Simulation summary

the cesium rubidium gold phosphide Cs3RbAu2P2 (space group Pm) was studied in hybrid DFT (HSE06) (remark: without LO-TO splitting), where its top zone-centre optical mode equals 292 cm⁻¹. Ti2NbAl5 intermetallic (space group I4/mmm) was studied in DFT (PBEsol), where its formation energy equals -0.40 eV/atom. the copper aluminum gallium sulfide Cu4AlGaS6 (space group Cm) ((001) plane strained biaxially by +2.4%) was studied in DFT (r2SCAN), where its mean density of states in a window of roughly ±0.4 eV centred on EF equals 0.536 states/eV per atom, its strain energy per atom equals 9.872 meV per atom and its average in-plane stress (σxx + σyy)/2 (tensile > 0) equals 3.588 GPa. Within hybrid DFT (HSE06), ZrTi2CdIn2 intermetallic (space group I4/mmm) is found to have a lowest Γ-point phonon frequency excluding acoustic modes (imaginary reported as negative) of 73.85 cm⁻¹. Within PET-OMat-S (machine-learned potential), LaAu2Ag2 (space group I4/mmm) is found to have a formation energy of -0.46 eV/atom. Nb6InSn (space group Pm-3) (-1% uniaxial strain along [001]) was studied in OFR2, where its mean density of states in a window of roughly ±0.2 eV centred on EF equals 1.491 states/eV per atom. PtCsO6I (space group P312) was studied in WC, where its formation energy equals -0.82 eV/atom. Ta3WCo2 intermetallic (space group Fmm2) ((001) plane strained biaxially by -1.5%) was studied in hybrid DFT (HSE06), where its lowest Γ-point phonon frequency excluding acoustic modes (imaginary reported as negative) equals 78.01 cm⁻¹.